compound	symmetry	system	method	remark	result
marcasite-type FeP2	-	O incorporated on the P sublattice, at the defect's most favorable μ limit	r²SCAN with HSE06 band edges	-	formation energy with Fermi level at valence band top (charge +1) 1.83 eV
RbLiThS3	Cmcm	vacancy-mediated Li self-diffusion, ion charge: 1, path: the easiest	r²SCAN+rVV10 on a learned potential's paths	-	migration barrier 1.44 eV
HfAl4C4 (0001) surface	P-3m1	Al termination above C, Al and C	DFT-r2SCAN	-	work function 4.0 eV
Ba2SrO3	Immm	missing Sr atom	r²SCAN with HSE06 band edges	further charges may be stable	unpaired electrons (charge -1) 1; unpaired electrons (charge -2) 0.00